Computed values

We ran r²SCAN on Rh2BaAs2 [P3221, No. 154] and found that its mass density is 7.56 g/cc, its ΔE vs. competing phases is 53 meV atom⁻¹ and its atomisation energy per atom is 4.62 eV atom⁻¹.

When half-Heusler PtHoSb is calculated with PBE, the mass density is 11.16 g/cc, the ΔE vs. competing phases is -170 meV atom⁻¹ and the density of states at the Fermi level is 0.00 per eV per atom.

When Ta5Sb4 [I4/m] is calculated with r²SCAN, the bulk modulus is 112 GPa.

We ran PBE on TaYCa2O6 [P21/c, No. 14] and found that its heat of formation is -3.2 eV atom⁻¹.